Computed values

Crystal, Symmetry, System, Theory, Calculated band gap [eV]
Sr3Ti2RuO9, P4/mmm, -, r²SCAN+rVV10, 0.00
Ba4Ti3O10, Cmce, +2.4% uniaxial strain along [010], r²SCAN+rVV10, 2.33